| compound | space group | case | theory | remark | defect formation energy [eV] |
|---|---|---|---|---|---|
| Ga3PAs2 | C222 | neutral P vacancy, 24-atom cell, from the pure elements | DFT-r2SCAN | - | 3.69 |
| monoclinic intermetallic PtPd5 | C2/m | neutral palladium vacancy (site 3 of 3), platinum-rich, 36 atoms/cell | DFT-r2SCAN | - | 1.27 |
| TiMo2TaS8 | P-6m2 | neutral Mo vacancy, 36-atom cell, from the pure elements | r2SCAN+rVV10 | doubtful | 6.31 |
| monoclinic intermetallic FeIr2 | P21/m | neutral hydrogen interstitial, iridium-rich, 24 atoms/cell | DFT-PBEsol | - | 0.44 |
| monoclinic In2AlP3 (indium aluminum phosphide) | Pm | neutral interstitial phosphorus, 24-atom supercell, elemental reference states | rVV10 | doubtful: it includes the strain energy of another functional's geometry | 3.06 |
| LaAg5 | F-43m | neutral La-on-Ag antisite (16-fold site), 24-atom cell, La-rich | DFT-r2SCAN | - | 0.49 |
| kingstonite (Rh3S4) | - | neutral rhodium vacancy (site 2 of 4), sulfur-rich, 42 atoms/cell | vdW-DF-C09 | doubtful: it includes the strain energy of another functional's geometry | 1.20 |
| monoclinic ordered In0.875Ga0.125As0.125Sb0.875 | Cm | neutral antimony vacancy (site 6 of 7), 48-atom supercell, elemental reference states | DFT-r2SCAN | doubtful | 2.94 |
| triclinic intermetallic Pt4Cu3Al3 | P1 | neutral copper vacancy (next to 2 Al, 4 Cu and 5 Pt), 30-atom supercell, elemental reference states | DFT-HSE06 | doubtful: it includes the strain energy of another functional's geometry | 1.27 |
| BaNb5O8 | P4/m | neutral Nb vacancy (4-fold site), 28-atom cell, from the pure elements | r2SCAN+D3(BJ)-ATM | doubtful: it includes the strain energy of another functional's geometry | 4.40 |
| orthorhombic intermetallic Cu4In3Sn | Pmm2 | neutral copper vacancy (next to 2 Cu, 3 In and 4 Sn), 32-atom supercell, elemental reference states | DFT-HSE06 | doubtful: it includes the strain energy of another functional's geometry | 0.40 |
| tetragonal SrRhCoSi2 (strontium rhodium cobalt silicide) | I-4m2 | neutral cobalt vacancy, 25-atom supercell, elemental reference states | r2SCAN+rVV10 | - | 1.70 |
| monoclinic ordered In0.75Ga0.25Te0.25S0.75 | Pm | neutral sulfur on the tellurium site, 32-atom supercell, elemental reference states | MACE-MPA-0 (machine-learned potential) | doubtful: it relaxed to a cell whose proportions differ from the given one's by over 8% | -0.57 |
| rhombohedral In7P2As4Sb | R3m | neutral antimony on the arsenic site (site 3 of 4), 42-atom supercell, elemental reference states | DFT-r2SCAN | - | 0.48 |
| tetragonal MgRhCo2C (magnesium rhodium cobalt carbide) | P4/mmm | neutral rhodium vacancy, 30-atom supercell, elemental reference states | DFT-HSE06 | doubtful: it includes the strain energy of another functional's geometry | 1.44 |
| rhombohedral Ti2TaNbC3 (titanium tantalum niobium carbide) | R3m | neutral tantalum vacancy, 28-atom supercell, elemental reference states | DFT-HSE06 | doubtful: it includes the strain energy of another functional's geometry | 6.27 |
| tetragonal intermetallic Sc6ZnIn | P4/mmm | neutral boron interstitial, 32-atom supercell, elemental reference states | DFT-PBEsol | doubtful: the cell, or its vacuum, may be too small for this result | 0.02 |
| triclinic ordered Hg0.5Zn0.5Te | P1 | neutral tellurium vacancy (site 6 of 6), 24-atom supercell, elemental reference states | PET-MAD-S 1.6 (machine-learned potential) | - | 1.57 |
| cubic ordered Mg2Si0.25Ge0.75 | Pm-3m | neutral magnesium vacancy, 24-atom supercell, elemental reference states | DFT-PBEsol | doubtful | 1.73 |
| rhombohedral In2Ga5Sb7 (indium gallium antimonide) | R3m | neutral indium vacancy (site 2 of 2), 42-atom supercell, elemental reference states | DFT-r2SCAN | - | 1.92 |
| monoclinic ordered Sn0.5Ge0.4Si0.1 | Cm | neutral silicon on the tin site (site 4 of 5), 30-atom supercell, elemental reference states | DFT-r2SCAN | - | 0.31 |
| EuTa2O6 | P4/mmm | neutral O vacancy (6-fold site), 36-atom cell, from the pure elements | DFT-HSE06 | doubtful: it includes the strain energy of another functional's geometry | 5.99 |
| trigonal intermetallic Pd2CuAl3 | P-3m1 | neutral oxygen interstitial, 36-atom supercell, elemental reference states | DFT-PBEsol | doubtful | -1.47 |
| LaHI2 | - | neutral H vacancy in a sheet, 64-atom cell, from the pure elements | PET-OMat-S (machine-learned potential) | - | 0.64 |